## OH-terminated α-cristobalite SiO₂(101) with 4.9 OH nm⁻² as single silanols, reaction O-Zr(NEtMe)3* → O-Zr(NEtMe)(NMeCHMe)* + HNEtMe (hydrogen transfer between ligands; following O-H* + Zr(NEtMe)4 → O-Zr(NEtMe)3* + HNEtMe; the grafted Zr is bonded to one O and one OH of the surface), 1.63 nm² supercell
r²SCAN+rVV10 results
zero-point correction to the reaction barrier: -0.13 eV